HSE06 with spin–orbit coupling run on AlSb0.5As0.5/AlSb0.25As0.75 heterojunction grown on InP(001) finished: electron barrier from the first layer into the second = -0.207 eV, hole barrier from the first layer into the second = 0.141 eV, computed first layer's gap = 1.566 eV, computed second layer's gap = 1.500 eV
DFT-r2SCAN run on WGe2/SiGe (001) interface finished: interface energy = 1.23 J/m²
r2SCAN+rVV10 run on film of HfB2 (0001) (P6/mmm) on Zn2PN3 (100) (Cmc21) (remark: this method failed a lab check: work of separation) finished: work of separation = 2.79 J/m²
r2SCAN+rVV10 run on film of AlB2 (10-11) (P6/mmm) on ZnGa2O4 (110) (Fd-3m) finished: shortest distance across = 1.77 Å, interface dipole = -0.45 eV
r2SCAN+rVV10 with HSE06 band edges run on Pt (001)/C (111) (diamond structure) interface finished: electron barrier = 3.87 eV
r2SCAN+rVV10 run on Ga(010) on VN(001) (rock salt structure) finished: work of separation = 1.29 J/m², work of adhesion (at most twice the metal's surface energy) = 1.29 J/m², contact angle = 91 degrees, spacing = 2.39 Å
r2SCAN with HSE06 band edges run on Ta2Si/ZnO (10-10) interface (remark: this method failed its lab check) finished: electron barrier = -0.32 eV, hole barrier = 2.82 eV
r2SCAN+rVV10 with HSE06 band edges run on CuBr (110) (F-43m)/SiGe (110) (F-43m) (remark: not checked against measurements) finished: valence offset (film less substrate) = -0.80 eV, conduction offset (film less substrate) = 0.38 eV